one HCl molecule on free-standing graphene with a 16-atom hole (four rings, fused as in pyrene) whose 10 rim atoms are replaced by O (at its physisorption site) was studied in r2SCAN+rVV10, where its distance of its centre of mass from the sheet's mid-plane equals 0.08 Å, its lateral distance of its centre of mass from the defect's centre equals 0.54 Å, its acute angle between the line from the molecule's Cl to its H and the sheet's normal equals 89 degrees, its Bader charge of the molecule equals -0.01 e, its shortest distance from the molecule's H to the sheet's O equals 2.24 Å and its Cl-H bond length in the molecule equals 1.282 Å.